According to HSE, Hg_In in D019 Ti3In (P63/mmc, #194) (on 1 of 6 sublattice sites) (remark: doubtful: the average over energy may be far from the value at the Fermi level itself, and can even change the other way) has a density of states within about 0.4 eV of the Fermi level of 0.745 states/eV per atom.

At the SOGGA level, V_C[0] in hexagonal Zr3C2S (P63/mmc, #194) (48-atom supercell, elemental reference states) (remark: doubtful: it includes the strain energy of another functional's geometry) shows a defect formation energy of 2.31 eV.